Computed values

* wurtzite polymorph of Zn0.67Mg0.33O with S substituting for 4.17 of every 100 anions, zero stress, single Zn32Mg16O46S2 SQS, monodomain state: DFT (PBEsol) (remark: not checked against measurements) piezoelectric stress coefficient e33 1.39 C m⁻², piezoelectric stress coefficient e31 -0.62 C m⁻², piezoelectric stress coefficient e15 -0.45 C m⁻², thin-film piezoelectric stress constant e31,f (clamped) -1.36 C m⁻²